{"formula": "NbWS₃Se", "sg": "P3m1", "xc": "r2SCAN", "remark": "doubtful", "DOS near E_F (about ±0.4 eV) [states/eV per atom]": 0.376}
{"formula": "Mg₃Ru₂", "sg": "P4₁32", "xc": "LDA", "DOS near E_F (about ±0.4 eV) [states/eV per atom]": 0.542}
{"formula": "CaPd2Si2", "sg": "I4/mmm", "case": "Ge substituting for Si, 1 in 10", "xc": "PBE", "DOS near E_F (about ±0.4 eV) [states/eV per atom]": 0.510}
{"formula": "C15b ZrCu₅", "xc": "LDA", "DOS near E_F (about ±0.4 eV) [states/eV per atom]": 0.463}
{"formula": "AlCu", "sg": "R-3m", "xc": "PBE+D3", "DOS near E_F (about ±0.4 eV) [states/eV per atom]": 0.315}
{"formula": "SrCaCu₂O₄", "sg": "I4/mmm", "xc": "PBE", "DOS near E_F (about ±0.4 eV) [states/eV per atom]": 0.192}
{"formula": "TaWSe₄", "sg": "P-6m2", "case": "neutral vacancy on the Ta sublattice, 24 atoms per supercell", "xc": "optB88-vdW", "DOS near E_F (about ±0.4 eV) [states/eV per atom]": 0.284}
{"formula": "SrAuSi₃", "sg": "I4mm", "case": "neutral vacancy on the Si sublattice (5-fold site), +0.75% biaxial strain in the (001) plane of the ordered structure, 25-atom supercell", "xc": "r2SCAN+D3(BJ)", "DOS near E_F (about ±0.4 eV) [states/eV per atom]": 0.278}
{"formula": "Hf2TaC3", "sg": "Immm", "case": "neutral C vacancy (site 1 of 2), 30-atom cell", "xc": "r2SCAN", "DOS near E_F (about ±0.4 eV) [states/eV per atom]": 0.208}
{"formula": "LiNiP₂O₇", "sg": "C2", "case": "neutral vacancy on the P sublattice, 33 atoms per supercell", "xc": "r2SCAN", "DOS near E_F (about ±0.4 eV) [states/eV per atom]": 0.209, "spin polarization P close to the Fermi level [%]": -21.52, "total spin moment m_s of the cell [μB]": 3.905, "largest single-site spin moment (m_max) [μB]": 1.603}
{"formula": "VSiC₂", "sg": "P3m1", "case": "In at the Si position (site 2 of 2), site fraction 1/8", "xc": "PBE", "remark": "doubtful: the average over energy may be far from the value at the Fermi level itself, and can even change the other way", "DOS near E_F (about ±0.4 eV) [states/eV per atom]": 0.434}
{"formula": "TaSiC2", "sg": "P3m1", "case": "Nb substituting for Ta (site 1 of 2), 1 in 8", "xc": "RPBE", "DOS near E_F (about ±0.4 eV) [states/eV per atom]": 0.254}